{"formula": "gaseous TaH2⁻", "case": "triplet, anion of: tantalum dihydride", "xc": "r2SCAN-D4//ωB97X-D3(BJ)", "remark": "a ground state's spin is unsure", "Eel(quintet) − Eel(triplet) [eV]": -0.20}